Computed values

Crystal; System; Functional; Remark; Result
Zr at the coincidence interface of Rh(111) with Ti-terminated TiN(111); one solute atom per 1.00 nm², matched at 16:13 surface cells, rotated by 13.9°, TiN strained by -0.4% and -0.4%; RPBE; "not checked against measurements; an idealized interface, with no sites tried inside the TiN"; E_seg at the most favorable segregation site, relative to a substitutional site in bulk Rh (negative if bound) 0.00 eV
Zn at the coincidence interface of Rh(111) with Al-terminated α-Al2O3(0001); substituting for Rh 3.2 Å from the interface plane, one solute atom per 0.75 nm², matched at 3:1 surface cells, rotated by 30°, Al2O3 strained by -2.2% and -2.2%; r²SCAN; "not checked against measurements; an idealized interface, with no sites tried inside the Al2O3; the cell's two interfaces act on each other across the thin layer; the host has moments that may be an artifact"; energy of the segregated solute minus that of the solute on a substitutional site in bulk Rh -0.28 eV
Mn at the coincidence interface of Rh(111) with O-terminated α-quartz SiO2(0001); one solute atom per 0.81 nm², matched at 13:4 surface cells, rotated by 13.9°, SiO2 strained by -1.5% and -1.5%; RPBE; "not checked against measurements; an idealized interface, with no sites tried inside the SiO2"; E_seg at the most favorable segregation site, relative to a substitutional site in bulk Rh (negative if bound) -1.64 eV
Mg at the Σ9 (114)[1-10] symmetric tilt grain boundary in fcc Rh; one solute atom per 1.23 nm²; r²SCAN; this method missed its lab check; E_seg at the most favorable segregation site, relative to a substitutional site in bulk Rh (negative if bound) -0.66 eV
interfacial Si at coincident Rh(111)/Ti(0001); one impurity atom per 1.00 nm², near-coincidence match of 16:13 surface cells, in-plane rotation 13.9°, misfit accommodated by straining the titanium 1.6% and 1.6%; r²SCAN; "not checked against measurements; an idealized interface, with no sites tried inside the Ti; a lower structure may exist"; E_seg at the most favorable segregation site, relative to a substitutional site in bulk Rh (negative if bound) 0.06 eV
interfacial Ti in the Rh(111)/bcc-Ta(110) coincidence-lattice supercell; Rh-site substitution (most open site), one solute atom every 0.75 nm², 6:5 lattice match of surface cells, rotated 19.5°, Ta under -0.4% and -2.4% strain; r²SCAN; "not checked against measurements; an idealized interface, with no sites tried inside the Ta"; energy of the segregated solute minus that of the solute on a substitutional site in bulk Rh 1.17 eV
Ta at the coincidence interface of Rh(111) with two sheets of graphene; interfacial area of 0.81 nm² per solute, 13:16 surface-cell matching, rotated 13.9°, strains of -1.6% and -1.6% applied to the graphene; RPBE+D4; "not checked against measurements; an idealized interface, with no sites tried inside the graphene; its dispersion energy is unsure; its electronic state is unsure"; E_seg at the most favorable segregation site, relative to a substitutional site in bulk Rh (negative if bound) -0.54 eV